DFT results

* bare Ru(0001), reaction Ru(tmm)(CO)3 → Ru(tmm)(CO)3* (between the inhibitors; Ru(tmm)(CO)3 = tricarbonyl(trimethylenemethane)ruthenium) at a full inhibitor layer of isopropanol (bound by iPrOH → C3H7O* + ½ H2; 3.8 per nm²), 1.57 nm² cell: rev-vdW-DF2//r2SCAN+rVV10 (remark: not checked against measurements; other bonds change too) reaction energy (from the separated reactants to the adsorbed products) -1.47 eV